GLLB-SC gives C2CdO6Zn [R-3, No. 148] a mean electron effective mass of 0.67 electron masses.
PBE predicts that Y2Sc6AlGaN10 [P1] has a mean electron effective mass of 0.27 electron masses.
PBE predicts that Tl3NS3 [R3m] (remark: doubtful: the gap is so narrow that the bands may be inverted) has a mean electron effective mass of 0.70 electron masses.
PBE predicts that PtSSe5Sn2 [Cm, No. 8] (remark: doubtful) has a mean electron effective mass of 0.47 electron masses.
r²SCAN gives CdGeS4Zn [Imma, No. 74] a mean electron effective mass of 0.18 electron masses.
PBEsol gives AsLiO6Sr3 [R-3c, No. 167] a mean electron effective mass of 0.45 electron masses.
PBEsol+D3 gives a sheet of In3Se2S [Cm] (2 layers) a mean electron effective mass of 0.17 electron masses.
PBE predicts that a sheet of Mo2SSe2Te [P21/m, No. 11] (1-layer) has a mean electron effective mass of 0.56 electron masses.